* the reaction Ru(C2H5)Cp(CO)2* + H* → RuCp(CO)2* + C2H6* on Ru(0001) precovered with 7.5 H per nm², 1.59 nm² cell: rev-vdW-DF2 (remark: this method missed its lab check on clean surfaces' barriers; the path may rise further; only an estimate, as no saddle converged) activation barrier from the separately adsorbed reactants 1.15 eV
* the reaction MoF6* + Si* → MoF5* + SiF* on Mo(110) precovered with 10.7 Si per nm², 1.12 nm² cell: RPBE//rev-vdW-DF2 (remark: the surface itself rearranges; an adsorbed state may be short-lived; only an estimate, as no saddle converged; further bonds break past the saddle) activation barrier from the separately adsorbed reactants 0.51 eV